First-principles data

At the r2SCAN ΔSCF on r2SCAN+rVV10 geometries level, a Cl atom (bonded to Al, and to Si of the surface; one of 2 alike) of intact adsorbed AlCl3 on pristine β-Si3N4(0001) (surface coverage 0.67 nm⁻²) (remark: not checked against measurements; the surface is metastable, as it has a lower form; at best metastable, as a reacted form is lower) shows a core-level Cl 2p3/2 binding-energy shift (relative to Cl bonded to Al in gaseous AlCl3) of -0.03 eV, an initial-state part of the Cl 2p3/2 shift (relative to Cl bonded to Al in gaseous AlCl3) of 1.57 eV and a final-state (screening) part of the Cl 2p3/2 shift (relative to Cl bonded to Al in gaseous AlCl3) of -1.60 eV.
At the hybrid DFT (HSE06) level, Bi on Ta's site in B-Ta2O5 (C2/c) shows a distance from the Bi atom to its nearest neighbour, O (charge -2) of 2.11 Å and a displacement of the Bi atom from the lattice site (charge -2) of 0.14 Å.
According to hybrid DFT (HSE06), a non-defective Si–O linkage near the a-SiO2/a-InGaZnO4 heterointerface (model 2) (2.1 Å into the amorphous SiO2 from interface 1, total charge 0, reaction: Si-O + a free H atom → Si• + H-O) (remark: one path at one site in one model; an end point may not be fully relaxed; the path dips below its start; not checked against measurements) has an energy of the initial state relative to the neutral site alone and a free H atom of 0.13 eV.
According to r2SCAN with HSE06 band edges, a Mn atom occupying a Zr lattice site in m-ZrO2 (optimal growth conditions for doping, Mn at -2.88 eV and Zr at -7.92 eV on a chemical-potential scale where the pure elements are 0) (remark: the defect may not keep this charge in a larger cell; not checked against measurements) has a formation energy with Fermi level at valence band top (charge +3) of 0.54 eV.
According to r2SCAN+rVV10, trimethylgallium adsorbed on a full inhibitor layer of (dimethylamino)trimethylsilane (bound by SiMe3(NMe2) + H* → SiC3H9* + C2H7N; 2.7 per nm²) on a-Al2O3 slab with 7.2 surface OH per nm² (A = 1.11 nm² per cell) (remark: not checked against measurements; one patch of a glass that a learned potential made; the slab has a lower form) has a molecular adsorption energy (negative if bound) of -0.61 eV.
At the r2SCAN+rVV10 level, the reaction Si-N + HBr → Si-Br + H-N of one molecule with one Si-N bond in a-SiN:H with 20 at.% H (Si44N62H26 model) (one reaction site selected for a low transition state, bond length 1.74 Å, 4 N on the attacked Si, 1 H and 2 Si on the leaving N, angles to that bond at N of 115° and 124°) (remark: this method missed its lab check on reaction energies; the glass is a bond-switching model; the molecule falls apart with no barrier; the attacked bond doesn't fully break; includes a lasting rearrangement of the glass) shows a free energy of reaction (each gas at 1 bar, 25 °C) of 0.12 eV, a free energy of reaction (each gas at 1 bar, 400 °C) of 0.73 eV and a free energy of reaction (each gas at 1 bar, 900 °C) of 1.51 eV.
At the harmonic transition-state theory on rev-vdW-DF2 level, the conversion of cyclo[CH(SiI2)CHCHCHCH]* to cyclo[CH(SiI)CHCHCHCH]* + I* over RhSi(011) (MnP prototype, Si-terminated, axes b < a < c) (remark: this method missed its lab check on barriers) shows a log10 of the forward rate constant in s⁻¹ (200 °C) of 10.1, a log10 of the forward rate constant in s⁻¹ (300 °C) of 10.5, a log10 of the forward rate constant in s⁻¹ (400 °C) of 10.8 and a log10 of the backward rate constant in s⁻¹ (300 °C, per site at unit coverages) of 10.9.
According to transition-state theory on ωB97M-V//r2SCAN+rVV10, the reaction O-H* + AlEt3 → O-AlEt2* + C2H6 (AlEt3 = triethylaluminium) on methylated amorphous SiO2 with 2.8 Si-CH3/nm² and 1.4 OH/nm² (model of SiOCH) (supercell area 1.45 nm², p_gas = 10 Pa) (remark: r2SCAN+rVV10 missed its lab check on sticking probabilities; one patch of a glass that a learned potential made; the slab may have a lower form) has a log10 of the net rate per site in s⁻¹, ignoring competing reactions (150 °C) of 4.4, a log10 of the net rate per site in s⁻¹, ignoring competing reactions (250 °C) of 4.2, a log10 of the net rate per site in s⁻¹, ignoring competing reactions (350 °C) of 3.6 and a log10 of the net rate per site in s⁻¹, ignoring competing reactions (450 °C) of 2.9.
According to optB88-vdW//rev-vdW-DF2, the reaction Rh(cod)(Cp)* → Rh(cyclo[CH2CH2CHCHCH2CHCHCH])(Cp)* + H* on Rh(111) precovered with 7.6 O per nm² (1.57 nm² cell, cod: 1,5-cyclooctadiene) (remark: the same calculation in rev-vdW-DF2 missed its lab check on clean surfaces' barriers; the layer rearranges into a higher form than its reference, and a lower one may exist; the search may have missed a lower arrangement of the layer) has an activation barrier from the adsorbed reactant of 0.76 eV and an energy of the transition state less that on the clean surface, both relative to the gas of 0.03 eV.
According to HSE06 on r2SCAN geometries, an O atom (bonded to 3 In; 3.98 Å from the defect) at interstitial H (charge -1; as H on metal; nearest metals Zn at 1.7 Å, Ga at 1.7 Å, Zn at 2.8 Å, Zn at 2.9 Å and Ga at 3.1 Å) in amorphous In-Ga-Zn oxide (In:Ga:Zn = 5:1:3) (remark: such values missed their lab check; a learned potential made the glass; usually not the lowest form at this charge; includes a lasting rearrangement of the glass) has a quadrupole coupling C_Q of ¹⁷O of -4.39 MHz.
At the ωB97M-V//ωB97X-D3(BJ) level, the gas-phase dissociative ionization e⁻ + ZnHEt → ZnEt⁺ + H + 2 e⁻ (remark: not checked against measurements) shows a thermochemical threshold energy at 0 K of 10.32 eV.
At the RPBE//r2SCAN+rVV10 level, the etch step (*Si)SiCl3 + Cl2(g) → *SiCl + SiCl4(g) (Cl2 breaking the last Si-Si back bond) on Si(111), with one H on each top Si atom (1.15 nm² cell) (remark: not checked against measurements) shows an adsorption energy before reaction (negative if bound) of 0.23 eV, a reaction energy (from the separated reactants to the separated products) of -3.42 eV, a reaction energy (from the separated reactants to the adsorbed products, before desorption) of -3.34 eV and a desorption energy of the gaseous product of -0.08 eV.
According to optB86b-vdW on r2SCAN geometries, Ti solute in trigonal Ta2N (P-31m) (chemical potentials bounded by the elemental phases or spontaneous vacancy formation, competing compounds not considered) (remark: the same calculation in r2SCAN missed its lab check) has an equilibrium activation energy of diffusion by Ta vacancies, from its most stable site (Ta-rich) of 6.09 eV and an equilibrium activation energy of diffusion by Ta vacancies, from its most stable site (N-rich) of 4.54 eV.
At the LAK on r2SCAN geometries level, an O atom (bonded to 1 In, 1 Ga and 1 Zn; 1.81 Å from the defect) at an O vacancy (charge +2; the missing O was bonded to 2 In, 1 Ga and 1 Zn; nearest metals Ga at 2.1 Å, In at 2.4 Å, Zn at 2.6 Å, In at 2.8 Å and Zn at 3.2 Å) in amorphous-phase InGaZnO4 (remark: such values missed their lab check; a learned potential made the glass; includes a lasting rearrangement of the glass) shows a quadrupole coupling C_Q of ¹⁷O of 3.94 MHz.
At the r2SCAN+rVV10 level, the reaction Ge2H6 → GeH3* + GeH3* on Si0.5Ge0.5(100)-p(2×2) (bare surface, buckled dimers) (A = 1.22 nm² per cell) (remark: one random arrangement of the alloy) shows a length of the new Ge-Si bond in the product of 2.38 Å and a length of the new Ge-Ge bond in the product of 2.42 Å.
At the r2SCAN+rVV10 level, a free-standing (110) film of 8 cation layers cut from tetragonal (P42/nmc) HfO2 (indexed on a 3.6 × 3.6 × 5.2 Å cell, with 2 × (O replaced by 2 F) on each face per 26 Å² cell) (remark: not checked against measurements; it may have no barrier to the lower form; only metastable) shows a surface stress along the cell's 5.04 Å edge (positive if tensile) of 0.07 N/m, a surface stress perpendicular to the cell's 5.04 Å edge (positive if tensile) of -2.99 N/m and a magnitude of the shear surface stress along the cell's 5.04 Å edge of 0.01 N/m.
According to rev-vdW-DF2, the surface reaction CH3CH_ads → CH3_ads + CH_ads at the Ni/Si-terminated (111) surface of NiSi (remark: not checked against measurements) has a reaction energy (each species adsorbed separately) of -0.42 eV.
According to hybrid DFT (HSE06), Ga on N's site in wurtzite GaN (P63mc) (net spin 2 μB at charge +2 and 3 μB at charge +1) (remark: the carrier changes its orbital on the way; from an extrapolated curve; such barriers missed their lab check, and real ones can be far lower) has a classical capture barrier from the configuration-coordinate curves (hole capture at charge +1) of 0.14 eV.
According to rev-vdW-DF2, HF* on Al-terminated RuAl(100) (remark: some starts fell apart, so it may be short-lived) has a zero-point energy change on adsorption of 0.03 eV, a net Bader charge on the adsorbate of -0.19 e, a work function change on adsorption (one adsorbate per 1.07 nm²) of 0.50 eV and a highest harmonic wavenumber of the adsorbate of 3075 cm-1.
According to rev-vdW-DF2, CH3I adsorbed on Al/Co-terminated CoAl(110) has a shortest bond from adsorbate I to surface Co of 2.58 Å, a shortest bond from adsorbate I to surface Al of 3.07 Å, a C-H bond length within the adsorbate of 1.09 Å and a C-I bond length within the adsorbate of 2.24 Å.
According to DFT (LDA), 3-layer GaSe with AbbA BccB CaaC stacking (stacking listed bottom to top, anions in uppercase) (remark: not checked against measurements) has a valence band maximum relative to the vacuum above of -5.449 eV and a conduction band minimum relative to the vacuum above of -4.128 eV.
At the hybrid DFT (HSE06) level, wurtzite GaN co-doped with Mg (12.5% of cation sites) and Ge (12.5% of cation sites) (no applied stress, one SQS realization with cell contents Ga36Mg6Ge6N48, uniformly poled (one domain)) (remark: not checked against measurements) shows a piezoelectric constant e33 of 0.83 C/m², a piezoelectric constant e31 of -0.42 C/m², a piezoelectric constant e15 of -0.29 C/m² and a piezoelectric constant e31,f of a clamped film of -0.64 C/m².
According to ωB97M-V/SMD//B3LYP-D4, the first transition state in the aqueous cleavage of the Si-Cl bond of SiCl2(OH)-Cl by F⁻ (3 further explicit waters, etchant at 1 mol/L, associative path; at this point: Si-F forms) has a Si-Cl Wiberg bond order (bond to the leaving group) of 0.80, an intrinsic atomic orbital charge on the central Si of 1.40 e, an intrinsic atomic orbital charge on the leaving Cl of -0.39 e and a Si-F Wiberg bond order (forming bond) of 0.14.
At the rev-vdW-DF2 level, MoOCl3* on tetragonal MoSi2(110) (Mo/Si termination) (remark: this method missed its lab check on binding energies) shows a harmonic free energy of adsorption at 10 Pa (200 °C) of -3.07 eV, a harmonic free energy of adsorption at 10 Pa (300 °C) of -2.75 eV and a harmonic free energy of adsorption at 10 Pa (400 °C) of -2.44 eV.